Calculated properties

F_O in low-density a-InGaZnO<sub>4</sub> (4.75 g/cm³), at an O site originally bonded to Ga at 1.82 Å, In at 2.07 Å, In at 2.17 Å, Fermi level at the conduction band minimum, against ½F2 and ½O2 by r2SCAN meta-GGA (remark: a learned potential made the glass; not checked against measurements; one site in one model) -> formation energy (charge +1) -0.69 eV
gas-phase DEA reaction Ta(CF<sub>3</sub>)Cl<sub>4</sub> + e⁻ → Ta(CF<sub>3</sub>)Cl<sub>3</sub>⁻ + Cl by PBE0-D3(BJ)//ωB97X-D3(BJ) (remark: not checked against measurements) -> thermochemical threshold energy at 0 K 1.50 eV
V_O with added N near the a-HfO<sub>2</sub>/a-In<sub>2</sub>O<sub>3</sub> interface, 6.5 Å into the amorphous In2O3 from interface 1 by HISS (remark: one site in one model; a lower structure may be missing; includes a wider rearrangement of the stack; not checked against measurements) -> binding energy (positive if bound) relative to a free N atom (Fermi level at the VBM of amorphous In2O3) 9.62 eV, binding energy (positive if bound) relative to a free N atom (Fermi level at mid-gap of amorphous In2O3) 6.66 eV, binding energy (positive if bound) relative to a free N atom (Fermi level at the CBM of amorphous In2O3) 3.70 eV
gas-phase dissociation ZrCpCl2⁺ → ZrCl2⁺ + Cp by ωB97M-V//ωB97X-D3(BJ) (remark: not checked against measurements) -> dissociation energy at 0 K 5.09 eV
Cl-for-O substitution in amorphous In-Ga oxide with 1 In to every 1 Ga, at an O site originally bonded to Ga at 1.98 Å, Ga at 2.04 Å, In at 2.16 Å, In at 2.54 Å by HSE06 (relaxed in HSE06) (remark: a learned potential made the glass; not checked against measurements; one site in one model) -> reaction energy of filling the O vacancy (negative if favourable) (from ½Cl2, charge 0 when empty and +1 when filled, Fermi level at the conduction band minimum) -2.27 eV, reaction energy of filling the O vacancy (negative if favourable) (from ½Cl2, charge +2 when empty and +1 when filled, Fermi level at the conduction band minimum) -2.56 eV
K atom dissolved interstitially in amorphous Y<sub>2</sub>O<sub>3</sub>, charge +1, mean over cells by RPA on r²SCAN's orbitals (remark: not checked against measurements; a learned potential made the glass; from 1 of 2 cells) -> change from r2SCAN in the barrier to migrate 10 Å from its lowest site 0.09 eV
gas-phase ion-pair formation e⁻ + HfCp(OMe)2 → HfCp(OMe)⁺ + OCH3⁻ + e⁻ by r²SCAN-D4//ωB97X-D3(BJ) (remark: not checked against measurements) -> thermochemical threshold energy at 0 K 9.42 eV
Os4Al13 (C2/m), r2SCAN structure, axes b < c < a by HSE06 hybrid DFT -> product ρλ of resistivity and mean free path (constant mean free path, from the conductivity's mean over directions) 26.0 ×10⁻¹⁶ Ω m²